Simulation summary

With PET-OMAD-S (machine-learned potential), we obtain for Cu2CdSnS3Se (Cc) a ΔH_f of -0.34 eV atom⁻¹.